Simulation summary

1. hexagonal 2H-MoS2 (P63/mmc) with Mo sites 3.12% occupied by Nb (5.8×10²⁰ dopants/cm³), bulk layered crystal, periodic array of neutral dopants, at the undoped r2SCAN+rVV10 lattice, no spin-orbit coupling: HSE06 on r2SCAN+rVV10 geometries (remark: this method missed its lab check) computed hole-induced band gap change in the pristine host (jellium model, equal carrier density) -0.048 eV, optical mass of the pristine host at the same hole density with compensating jellium 0.764 m₀, ħω_p (unscreened, undoped host with jellium background, equal hole density) 1.02 eV
2. hafnium zirconate in Pc, La_Zr–Sr_Hf center, polar orthorhombic phase, Hf and Zr in alternate (001) planes, charge 0, spin 1/2, about C1 symmetry, nucleus: La with 8 O at 2.20 to 2.91 Å, part of the defect, 4.7 Å from the atom with the most spin: PBEsol on HSE06 geometries (remark: the defect's images may have set the spin's place; the isotropic part lacks core polarization) ¹³⁹La isotropic hyperfine coupling constant 11.9 MHz, b(¹³⁹La) (A∥ = a_iso + 2b) 14.0 MHz
3. amorphous gallium-zinc oxide (1:1 Ga:Zn), O atom (bonded to 1 Ga and 3 Zn at 1.84 to 2.11 Å) (the higher in coupling of 2 such), defect-free, quenched sample 7: LAK on r2SCAN geometries (remark: such values missed their lab check; a learned potential made the glass) NQCC C_Q for ¹⁷O 2.46 MHz
4. a-In–Ga–Zn–O with cation ratio In:Ga:Zn = 3:1:1, O atom (bonded to 2 In and 1 Ga at 1.98 to 2.14 Å), defect-free, quenched sample 5: r2SCAN with semicore states (remark: such values missed their lab check; a learned potential made the glass) NQCC C_Q for ¹⁷O 5.55 MHz
5. pristine (-111) facet of m-ZrO2, Co atom (bonded to 7 C, and to Zr of the surface) of intact adsorbed CoCp(CO)2, coverage 0.75 per nm²: HSE06 ΔSCF on r2SCAN+rVV10 geometries (remark: its lab check passed, but had no case like this; its calibration, in a metal, may not carry over; less sure, as electrons probably drifted into a level that the hole pulls down; less sure for a transition metal in a compound) binding energy Eb of the cobalt 2p3/2 level with respect to the vacuum level of the surface without adsorbates (calibrated to one measured line) 785.17 eV
6. bare β-Si3N4(10-10), O atom (bonded to 2 O) of intact adsorbed O3, coverage 0.76 per nm²: r2SCAN ΔSCF on r2SCAN+rVV10 geometries (remark: its lab check passed, but had no case like this; a bond of the surface opens; less sure, as electrons probably drifted into a level that the hole pulls down) binding energy Eb of the oxygen 1s level with respect to the vacuum level of the surface without adsorbates (calibrated to one measured line) 540.24 eV
7. aluminium nitride, Sr_Al center, net spin 3 μB at charge +2 and 2 μB at charge +1, in a metastable form at charge +1: HISS (remark: the spin is unsure; such values missed their lab check) emission FWHM at 0 K for electron capture in charge state +2 0.52 eV
8. trinickel aluminide in Pm-3m, N bound to the Al vacancy, N next to 5 Ni, one Ni atom moved from its own site to a site of Al: DFT-r2SCAN (remark: not checked against measurements; run without spin, though r2SCAN would give the crystal moments) ZPE-uncorrected E_bind(N_i–vacancy) with attraction taken as positive 0.39 eV, interstitial N–vacancy binding energy including zero-point energy (positive = attractive) 0.40 eV
9. a shorted capacitor of polar (Pca21) Hf0.5Zr0.5O2 (001) between O-ended IrO2(100) electrodes, 8 cation planes thick, ordered alloy, rutile IrO2 strained to fit the film, abrupt single-domain model, polarization counted from cubic fluorite, with 1 O removed for each outermost cation at its top interface, polarized toward the top interface: PBEsol on r2SCAN+rVV10 geometries (remark: the same calculation in HSE06 missed its lab check; some inner layers became tetragonal or distorted; an electrode reconstructed) electron barrier Φe at the interface with negative bound polarization charge 3.10 eV, n-type SBH (polarization into the interface) 1.37 eV, φBp at the interface where P points from the electrode into the film 0.94 eV, depth of the valence-band maximum below the electrode Fermi level (P toward the interface) 2.67 eV
10. zinc telluride, P_Te center, charge -1: DFT-PBEsol isotropic on-site force constant of P 11.0 eV/Å²
11. shorted metal/ferroelectric/metal capacitor with a tetragonal BaTiO3 (001) film (space group P4mm) between a SrO-ended SrRuO3(001) bottom contact and an Au(001) top contact, 17 cation planes thick, ending in TiO2, cubic perovskite SrRuO3 and fcc Au strained to fit the film, abrupt single-domain model, polarized away from the top interface: r2SCAN+rVV10 (remark: not checked against measurements) εzz at the film center (relative to bulk at the same in-plane lattice) -0.2 %, average out-of-plane polar cation–anion displacement in the bulk 0.14 Å
12. gas-phase abstraction reaction of Br atoms with Si(OCH3)4 to give Si(OCH2)(OCH3)3 and HBr: ωB97M-V//ωB97X-D3(BJ) enthalpy of reaction at 298 K 45.9 kJ mol⁻¹, ΔG of reaction at 100 °C and 1 bar 31.0 kJ mol⁻¹, ΔG of reaction at 200 °C and 1 bar 26.4 kJ mol⁻¹, ΔG of reaction at 300 °C and 1 bar 21.5 kJ mol⁻¹, ΔG of reaction at 400 °C and 1 bar 16.6 kJ mol⁻¹
13. Cl elimination from adsorbed SiCl4 to adsorbed SiCl3 on Si-terminated NiSi2(111) already carrying 8.7 Cl/nm², 1.15 nm² cell: harmonic transition-state theory on r2SCAN+rVV10//rev-vdW-DF2 (remark: the same calculation in rev-vdW-DF2 missed its lab check on clean surfaces' barriers; the surface itself rearranges; the barrier may be too high, as the path starts above the reactants' lowest state; the layer rearranges into a higher form than its reference, and a lower one may exist; the barrier may be too low, as DFT didn't follow the whole path; may be too fast, as any rise to the separated fragments isn't counted) log10 k_fwd (s⁻¹) at 200 °C -22.7, log10 k_fwd (s⁻¹) at 300 °C -16.5, log10 k_fwd (s⁻¹) at 400 °C -12.1
14. pristine Mo(110), surface Mo atom (bonded to H and 10 Mo, and to Al of the adsorbate; level with the adsorbate-free surface's top heavy atom; one of 3 alike) beside intact adsorbed AlH3(NMe3), coverage 0.89 per nm²: r2SCAN+rVV10 (remark: at best metastable, as a reacted form is lower) d_Mo-H 1.84 Å, shortest Mo–Mo bond length 2.69 Å, Mo-Mo bond length (max) 3.23 Å, surface–adsorbate Mo–Al bond length 2.58 Å
15. aqueous cleavage of the Si-H bond of Si(OSiH3)3-H (a cluster model of silicon's native oxide) by water (helped by ethylenediamine), 3 further explicit waters, etchant at 1 mol/L, associative path: r2SCAN-D4/SMD//B3LYP-D4 (remark: this method missed its lab check; the change with temperature is unreliable) decadic logarithm of the Eyring–Polanyi rate per bond in s⁻¹ at 80 °C with etchant at 1 mol dm⁻³ 3.3
16. amorphous In-Ga-Zn oxide (In:Ga:Zn = 1:4:1), O atom (bonded to 1 In and 2 Ga; to 1 In, 2 Ga and 1 Zn without the defect; 3.44 Å from the defect) at interstitial H (charge +1; as a hydroxyl; nearest metals Ga at 2.2 Å, Zn at 2.4 Å, Ga at 2.7 Å, In at 2.8 Å and In at 2.9 Å): HSE06 on r2SCAN geometries (remark: such values missed their lab check; a learned potential made the glass) NQCC C_Q for ¹⁷O 5.52 MHz